We ran rev-vdW-DF2 on AlH(acac) on Pt(111) (acac: acetylacetonate) (remark: a pose with a barely broken bond is lower; some starts fell apart, so it may be short-lived) and found that its shortest adsorbate-to-substrate Al–Pt bond distance is 2.44 Å, its shortest adsorbate-to-substrate C–Pt bond distance is 2.18 Å, its d_max(C-C) within the adsorbate is 1.52 Å, its maximum Al-O bond length within the adsorbate is 1.86 Å, its maximum C-O bond length within the adsorbate is 1.34 Å and its d_Al–H of the adsorbed species is 1.58 Å.